First-principles data

Crystal & Symmetry & Method & Mean atomic volume [A^3/atom] \\
\hline
HfPdGe$_{2}$ & P4/mmm, No. 123 & PBEsol & 16 \\